Simulation summary

* reaction Ti(CH3CH(CH3)O)4(g) + Si2H6(g) → TiSi2(s) + 4 CH3C(CH3)O(g) + 5 H2(g): optB88-vdW//rev-vdW-DF2 (remark: this method missed its lab check, putting depositions too far uphill) reaction energy (electronic) 5.62 eV, free energy of reaction, ΔG$_r$, at 200 °C and a partial pressure of 1 bar for each gas 0.18 eV, free energy of reaction, ΔG$_r$, at 300 °C and a partial pressure of 1 bar for each gas -0.79 eV, free energy of reaction, ΔG$_r$, at 400 °C and a partial pressure of 1 bar for each gas -1.76 eV
* reaction 3 Rh(acac)(CO)2(g) + 8 SiH2I2(g) → Rh3Si4(s) + 4 SiI4(g) + 3 CH3CCH(g) + 3 CH2CO(g) + 6 CO(g) + 13/2 H2(g) + 3 H2O(g), acac: acetylacetonate: rev-vdW-DF2 (remark: this method missed its lab check, putting depositions too far uphill) reaction energy (electronic) 7.78 eV, free energy of reaction, ΔG$_r$, at 200 °C and a partial pressure of 1 bar for each gas -2.41 eV, free energy of reaction, ΔG$_r$, at 300 °C and a partial pressure of 1 bar for each gas -4.33 eV, free energy of reaction, ΔG$_r$, at 400 °C and a partial pressure of 1 bar for each gas -6.24 eV
* the reaction Ru(dmbd)(CO)3(g) + 1/2 (CH3)3CNH2(g) → Ru(s) + 3/2 dmbd(g) + 3/2 CO2(g) + 1/2 HCN(g), dmbd: 2,3-dimethylbutadiene: rev-vdW-DF2 (remark: this method missed its lab check, putting depositions too far uphill) reaction energy (electronic) 0.79 eV, free energy of reaction, ΔG$_r$, at 200 °C and a partial pressure of 1 bar for each gas -0.58 eV, free energy of reaction, ΔG$_r$, at 300 °C and a partial pressure of 1 bar for each gas -0.85 eV, free energy of reaction, ΔG$_r$, at 400 °C and a partial pressure of 1 bar for each gas -1.11 eV
* the reaction 1/2 [RhCl(PF3)2]2(g) + 1/4 [AlH(CH3)2]2(g) → Rh(s) + 1/2 Al(CH3)Cl2(g) + 2 PF3(g) + 1/2 CH4(g): r2SCAN+rVV10//rev-vdW-DF2 (remark: this method missed its lab check, putting depositions too far uphill) reaction energy (electronic) 0.31 eV, free energy of reaction, ΔG$_r$, at 200 °C and a partial pressure of 1 bar for each gas -1.48 eV, free energy of reaction, ΔG$_r$, at 300 °C and a partial pressure of 1 bar for each gas -1.83 eV, free energy of reaction, ΔG$_r$, at 400 °C and a partial pressure of 1 bar for each gas -2.16 eV
* 1:2:4 reaction of gaseous Mo(CO)6, SiCl4 and H2 yielding one formula unit of solid MoSi2 plus 6 CO(g) and 8 HCl(g): r2SCAN+rVV10//rev-vdW-DF2 (remark: this method missed its lab check, putting depositions too far uphill) reaction energy (electronic) 10.06 eV, free energy of reaction, ΔG$_r$, at 200 °C and a partial pressure of 1 bar for each gas 4.77 eV, free energy of reaction, ΔG$_r$, at 300 °C and a partial pressure of 1 bar for each gas 3.73 eV, free energy of reaction, ΔG$_r$, at 400 °C and a partial pressure of 1 bar for each gas 2.71 eV
* gas-to-solid reaction forming one NbSi$_2$(s) from NbI$_5$(g) and 13/4 SiH$_2$Cl$_2$(g), with 5/4 SiI$_4$(g) and 13/2 HCl(g) as by-products: rev-vdW-DF2 (remark: this method missed its lab check, putting depositions too far uphill) reaction energy (electronic) 3.09 eV, free energy of reaction, ΔG$_r$, at 200 °C and a partial pressure of 1 bar for each gas 1.06 eV, free energy of reaction, ΔG$_r$, at 300 °C and a partial pressure of 1 bar for each gas 0.66 eV, free energy of reaction, ΔG$_r$, at 400 °C and a partial pressure of 1 bar for each gas 0.26 eV
* the reaction TaF5(g) + 13/4 SiH3CH3(g) → TaSi2(s) + 5/4 SiF4(g) + 13/4 H2(g) + 13/4 CH4(g): optB88-vdW//rev-vdW-DF2 (remark: this method missed its lab check, putting depositions too far uphill) reaction energy (electronic) -3.14 eV, free energy of reaction, ΔG$_r$, at 200 °C and a partial pressure of 1 bar for each gas -4.49 eV, free energy of reaction, ΔG$_r$, at 300 °C and a partial pressure of 1 bar for each gas -4.78 eV, free energy of reaction, ΔG$_r$, at 400 °C and a partial pressure of 1 bar for each gas -5.07 eV
* the reaction Ru(tmm)(CO)3(g) + 20/3 [Al(CH3)2Cl]2(g) + 4/3 H2(g) → RuAl2(s) + 14/3 AlH(CH3)2(g) + 20/3 Al(CH3)Cl2(g) + 2 C2H2(g) + 3 CO(g) + 32/3 CH3(g), tmm: trimethylenemethane: optB88-vdW//rev-vdW-DF2 (remark: this method missed its lab check, putting depositions too far uphill) reaction energy (electronic) 35.90 eV, free energy of reaction, ΔG$_r$, at 200 °C and a partial pressure of 1 bar for each gas 20.09 eV, free energy of reaction, ΔG$_r$, at 300 °C and a partial pressure of 1 bar for each gas 17.23 eV, free energy of reaction, ΔG$_r$, at 400 °C and a partial pressure of 1 bar for each gas 14.39 eV
* the reaction Ir(CH2CHCHCH2)Cp(g) + 1/2 H2(g) → Ir(s) + CpH(g) + CH2CHCHCH2(g): r2SCAN+rVV10//rev-vdW-DF2 (remark: this method missed its lab check, putting depositions too far uphill) reaction energy (electronic) -0.54 eV, free energy of reaction, ΔG$_r$, at 200 °C and a partial pressure of 1 bar for each gas -1.09 eV, free energy of reaction, ΔG$_r$, at 300 °C and a partial pressure of 1 bar for each gas -1.21 eV, free energy of reaction, ΔG$_r$, at 400 °C and a partial pressure of 1 bar for each gas -1.33 eV
* the reaction Ni(iPr-dad)2(g) + 2/3 Si3H8(g) → NiSi2(s) + 4 CH3C(CH2)NH2(g) + 2 C2H4(g) + 2/3 H2(g), iPr-dad: 1,4-diisopropyl-1,4-diazabutadiene: r2SCAN+rVV10//rev-vdW-DF2 (remark: this method missed its lab check, putting depositions too far uphill) reaction energy (electronic) 0.37 eV, free energy of reaction, ΔG$_r$, at 200 °C and a partial pressure of 1 bar for each gas -3.67 eV, free energy of reaction, ΔG$_r$, at 300 °C and a partial pressure of 1 bar for each gas -4.51 eV, free energy of reaction, ΔG$_r$, at 400 °C and a partial pressure of 1 bar for each gas -5.33 eV
* reaction Ru(tmm)(CO)3(g) → Ru(s) + 4 C(s) + 3/2 CO2(g) + 3/2 CH4(g), tmm: trimethylenemethane: RPBE//rev-vdW-DF2 (remark: this method missed its lab check, putting depositions too far uphill) reaction energy (electronic) -2.65 eV, free energy of reaction, ΔG$_r$, at 200 °C and a partial pressure of 1 bar for each gas -3.63 eV, free energy of reaction, ΔG$_r$, at 300 °C and a partial pressure of 1 bar for each gas -3.83 eV, free energy of reaction, ΔG$_r$, at 400 °C and a partial pressure of 1 bar for each gas -4.01 eV
* reaction Cu(dmap)2(g) + H2(g) → Cu(s) + 2 Hdmap(g), Hdmap: 1-dimethylamino-2-propanol, dmap: 1-dimethylamino-2-propoxide: r2SCAN+rVV10//rev-vdW-DF2 (remark: this method missed its lab check, putting depositions too far uphill) reaction energy (electronic) -1.37 eV, free energy of reaction, ΔG$_r$, at 200 °C and a partial pressure of 1 bar for each gas -1.50 eV, free energy of reaction, ΔG$_r$, at 300 °C and a partial pressure of 1 bar for each gas -1.57 eV, free energy of reaction, ΔG$_r$, at 400 °C and a partial pressure of 1 bar for each gas -1.63 eV
* reaction 8 Al(CH3CH(CH2)CH3)3(g) + TaCl5(g) → Al3Ta(s) + 5 Al(CH3CH(CH2)CH3)2Cl(g) + 14 CH3C(CH2)CH3(g) + 7 H2(g): r2SCAN+rVV10//rev-vdW-DF2 (remark: this method missed its lab check, putting depositions too far uphill) reaction energy (electronic) 7.46 eV, free energy of reaction, ΔG$_r$, at 200 °C and a partial pressure of 1 bar for each gas -6.68 eV, free energy of reaction, ΔG$_r$, at 300 °C and a partial pressure of 1 bar for each gas -9.21 eV, free energy of reaction, ΔG$_r$, at 400 °C and a partial pressure of 1 bar for each gas -11.75 eV
* reaction Pt(acac)2(g) + SiH3CH3(g) → PtSi(s) + 2 CH3C(O)CHCCH2(g) + HCHO(g) + 2 H2(g) + H2O(g), acac: acetylacetonate: rev-vdW-DF2 (remark: this method missed its lab check, putting depositions too far uphill) reaction energy (electronic) 2.88 eV, free energy of reaction, ΔG$_r$, at 200 °C and a partial pressure of 1 bar for each gas -0.61 eV, free energy of reaction, ΔG$_r$, at 300 °C and a partial pressure of 1 bar for each gas -1.24 eV, free energy of reaction, ΔG$_r$, at 400 °C and a partial pressure of 1 bar for each gas -1.87 eV
* reaction Co(tmeda)Cl2(g) + Si3H8(g) → CoSi2(s) + tmeda(g) + SiCl2(g) + 4 H2(g), tmeda: tetramethylethylenediamine: rev-vdW-DF2 (remark: this method missed its lab check, putting depositions too far uphill) reaction energy (electronic) -1.56 eV, free energy of reaction, ΔG$_r$, at 200 °C and a partial pressure of 1 bar for each gas -3.92 eV, free energy of reaction, ΔG$_r$, at 300 °C and a partial pressure of 1 bar for each gas -4.35 eV, free energy of reaction, ΔG$_r$, at 400 °C and a partial pressure of 1 bar for each gas -4.78 eV
* reaction 4/3 RuAl(s) + Al(CH3)2Cl(g) → 2/3 Ru2Al3(s) + 1/3 AlCl3(s) + 1/2 C(s) + 3/2 CH4(g): r2SCAN+rVV10//rev-vdW-DF2 (remark: this method missed its lab check, putting depositions too far uphill) reaction energy (electronic) -1.81 eV, free energy of reaction, ΔG$_r$, at 200 °C and a partial pressure of 1 bar for each gas -1.62 eV, free energy of reaction, ΔG$_r$, at 300 °C and a partial pressure of 1 bar for each gas -1.59 eV, free energy of reaction, ΔG$_r$, at 400 °C and a partial pressure of 1 bar for each gas -1.55 eV